Simulation summary

## parallel AbC BccB stacking of a GaSe-prototype AlS layer on a PtS2 layer, stacking order: bottom → top, anions: uppercase, in-plane lattices: strained to match
optB86b-vdW results
remark: not checked against measurements
energy relative to AbC AbbA stacking: 5.46 meV per unit cell
interlayer distance between facing atomic planes: 3.098 Å
potential step ΔV (upper minus lower vacuum): 132.3 mV
interlayer shear mode (SM) frequency for rigid layers: 17.9 cm^-1
wavenumber of the rigid-layer breathing mode: 36.2 cm^-1

## bilayer of GaSe-type GaInSe2 (Se-In-Ga-Se from the bottom) on ZrSe2 in AbC BccB stacking, stacking order: bottom → top, anions: uppercase, in-plane lattices: strained to match
optB86b-vdW results
remark: not checked against measurements; sensitive to the choice of valence shells
energy relative to AbC AbbA stacking: 16.70 meV per unit cell
interlayer distance between facing atomic planes: 3.129 Å